Calculated properties

When dimanganese nitride (P63/mmc) is calculated with vdW-DF-C09, the density of electronic states g(E) within roughly 0.2 eV on either side of the Fermi level is 0.867 states/eV per atom. We ran HSE06+D3 on fluorine (R-3m) (external pressure of 4 GPa) (remark: doubtful: two programs disagree under rVV10) and found that its computed energy gap is 5.57 eV.